When rhombohedral Mo6SnS8 in R-3, no. 148 is calculated with MS2 (remark: doubtful: it includes the strain energy of another functional's geometry), the energy of formation is -0.65 eV/atom.